DFT results

When the decomposition of surface-bound CHCHCHCHCCHC to surface-bound CCHCHCHCCHC and hydrogen adatom on Ru(10-11) is calculated with rev-vdW-DF2, the d<sub>TS</sub>(C-H), breaking bond is 1.46 Å, the magnitude of the TS imaginary frequency with the slab atoms held fixed is 672 cm-1, the q<sub>ads</sub>(TS), net Bader charge is -1.38 e and the zero-point vibrational energy correction to the forward reaction barrier is -0.14 eV.